Calculated properties

1. alpha-cristobalite SiO2 (101) surface, single silanol coverage 4.9 /nm², reaction O-Hf(MeCp)2(OMe)* + NH3 → O-Hf(MeCp)2(NH2)* + MeOH (co-reactant's ligand exchange; following O-H* + Hf(MeCp)2Me(OMe) → O-Hf(MeCp)2(OMe)* + CH4; the grafted Hf is bonded to one O of the surface), lateral cell area of 1.63 nm²: HSE06-D3(BJ)//r2SCAN+rVV10 (remark: r2SCAN+rVV10 missed its lab check on barriers; a higher saddle may lie on the way; a lower path may exist) surface reaction barrier from the adsorbed reactant, E_act 1.47 eV, apparent activation energy (TS relative to the separated reactants) 0.97 eV, reverse activation energy from an intermediate 1.03 eV
2. chlorine-terminated Si(001)-2×1 surface, in-plane strain +3.0% (positive = tensile), reaction SiH4(g) + Cl* → H* + SiH3Cl(g) (exchange with a surface group; the two bonds swap partners) at a surface Si atom, lateral cell area of 2.51 nm²: RPBE//r2SCAN+rVV10 (remark: not checked against measurements) surface reaction barrier from the adsorbed reactant, E_act 1.95 eV, apparent activation energy (TS relative to the separated reactants) 2.03 eV, Eb,rev referenced to the adsorbed products 1.38 eV, overall reaction barrier, maximum energy rise from any state to a subsequent state, including product desorption 2.03 eV